Calculated properties

Within GGA-PBE, the (110) surface of CoCu2Ti (P4mm) (8.6 Å film) is found to have a near-Fermi-level density of states (DOS, window half-width ≈ 0.2 eV) of 0.514 states/eV per atom. Within PBE+D4, an ultrathin sheet of rhombohedral bismuth(III) selenide (R-3m) (3-layer-thick film) is found to have an ionization energy of 5.50 eV. Au substituting for Co (site 2 of 2) in NbMoCo6 (P-6m2) (1 in 18) was studied in r²SCAN, where its near-Fermi-level density of states (DOS, window half-width ≈ 0.4 eV) equals 0.698 states/eV per atom, its spin polarization near the Fermi level equals -13.82 %, its net magnetic moment of the simulation cell (spin only) equals 10.97 μ_B and its maximum spin magnetic moment on a single atom equals 1.047 μ_B. The Al_Si defect in α-quartz silicon dioxide (1 in every 9 substituted) was studied in r²SCAN, where its length of lattice vector a equals 5.034 Å, its cell parameter along the c axis equals 5.453 Å, its average nearest-neighbor distance at the 4-coordinate dopant site equals 1.732 Å and its volume change per atom equals 3.634 %. the TiSc2SiO7(010) surface (Cm) (film thickness 13.0 Å) was studied in GGA-PBE, where its ionization energy equals 6.25 eV. The Ga_Ge defect (site 2 of 2) in PdPtGeSi (Pm) (Ga doping level: 12.5%) was studied in r2SCAN+rVV10, where its near-Fermi-level density of states (DOS, window half-width ≈ 0.4 eV) equals 0.256 states/eV per atom. the GeSi4C(11-20) surface (P3m1) (film thickness 5.4 Å) was studied in DFT-LDA, where its WF equals 4.71 eV. the AlInSc2N4(11-20) surface (R-3m) (film thickness 4.7 Å) was studied in GGA-PBEsol, where its electron affinity (EA) equals 3.46 eV. Within DFT-LDA, a sheet of 4H-CdI2 (P63mc) (1 layer) is found to have an electron affinity (EA) of 4.04 eV. The Ga_Al defect in lead aluminate (Ama2) (1 in every 12 substituted) was studied in GGA-PBEsol, where its substitution energy E_sub equals 2.85 eV. Within GGA-PBE, the MgSr(110) surface (Pm-3m) (film thickness 8.9 Å) is found to have an average distance from each atom to its closest neighbor of 3.559 Å, a film thickness measured between the outermost atomic centers of 5.928 Å and a minimum atomic pair distance r_min of 3.492 Å. An ultrathin sheet of ordered Sb2S1.5Te1.5 (Cm) (number of layers: 1) was studied in r2SCAN+D4 (remark: doubtful), where its ionization energy equals 5.91 eV. Within HSE06@PBE, the ordered Ge0.5Si0.5O2(010) surface (Cmmm) (film thickness 6.1 Å) is found to have a calculated E_gap of 4.24 eV. Within r2SCAN+D3(BJ), the Zr_Bi defect in BiAgSCl2 (Cmcm) (1 in every 6 substituted) is found to have a length of lattice vector a of 3.990 Å, a b-axis length of 13.48 Å, a cell parameter along the c axis of 8.672 Å, an average nearest-neighbor distance at the 8-coordinate dopant site of 2.712 Å and a volume change per atom of -1.741 %. Within PET-OMat-S (machine-learned potential), Li3SbSe3 (R-3) is found to have a heat of formation of -0.87 eV/atom. Within GGA-PBE, the H_i⁰ defect in yttria (R-3c) (30-atom supercell) is found to have a net magnetic moment of the simulation cell (spin only) of 1 μ_B and a maximum spin magnetic moment on a single atom of 0.243 μ_B.